Computed values

With r2SCAN, we obtain for anti-rutile dititanium nitride an average net Bader charge per Ti atom of 1.02 e and an average net Bader charge per N atom of -2.04 e.

With r2SCAN+rVV10, we obtain for monoclinic CsRbNpS3 (C2/c) an energy above hull (E_hull) of 96 meV/atom, an energy of cohesion of 4.25 eV/atom, a theoretical density of 4.31 g/cm^3 and a SOC-corrected formation energy of -1.622 eV/atom.

Calculations on Cs3NaSc2Cl9 (P-3m1) with r2SCAN+rVV10 yield an E_f of -2.43 eV/atom.

With r2SCAN, we obtain for LiPaAsO (P4/nmm) a plasma frequency ω_p of 1.11 eV, a r.m.s. Fermi speed of 1.78 ×10⁵ m/s, a ρ_0 × λ of 74.6 ×10⁻¹⁶ Ω m², a lowest plasma frequency ω_p of 1.05 eV, a maximum Drude plasma frequency of 1.14 eV and an electrical resistivity times electron mean free path (ρ·λ) for transport along the best axis of 72.8 ×10⁻¹⁶ Ω m².

Calculations on Mg9GaSn2 (P4/mmm) with r2SCAN yield an unscreened Drude plasma energy of 6.61 eV, a minimum unscreened plasma energy over polarizations of 6.33 eV, a lowest-energy plasmon of 12.36 eV, a −ε_1/ε_2 at 633 nm of 0.58, a fraction of incident sunlight absorbed by an opaque specimen of 26 % and a visible light transmittance of a 10 nm film of 12 %.

With r2SCAN, we obtain for orthorhombic La3Zn3Sn2 (Cmcm) a N(E_F) of 0.59 per eV per atom.

With r2SCAN, we obtain for tetragonal Ba2AgIn (P4/mmm) an E_f of -0.37 eV/atom.

Calculations on tetragonal Ba3In2O5Cl2 (I4/mmm) with r2SCAN yield a V_zz at the In nucleus of 7.54 ×10²¹ V/m², an asymmetry parameter of the electric field gradient at In of 0.00, a magnitude of the In quadrupole coupling constant of 141 MHz, a highest nuclear quadrupole resonance frequency of indium of 23.5 MHz, a V_zz at the Cl nucleus of 1.96 ×10²¹ V/m² and an asymmetry parameter of the electric field gradient at Cl of 0.00.

Calculations on CuIn5Se8 (C2) with r2SCAN+rVV10 yield a bulk/shear modulus ratio of 2.00, a longitudinal speed of sound of 3.30 km/s, a transverse sound velocity of 1.81 km/s, a mean sound velocity v_m of 2.02 km/s, a T_D of 199 K and a κ_min of 0.42 W/(m K).

With r2SCAN, we obtain for Ni3CoSe6 (R3) a (ρλ)_max (worst transport axis) of 27.9 ×10⁻¹⁶ Ω m² and a transport spin polarisation of 2 %.

Calculations on orthorhombic VCoNiRh (Pmmm) with r2SCAN yield an E_f of -0.24 eV/atom.

With r2SCAN+U, we obtain for trigonal AgMgVCl6 (P-31c) a magnitude of the Cl quadrupole coupling constant of 18.2 MHz and a highest nuclear quadrupole resonance frequency of chlorine of 10.0 MHz.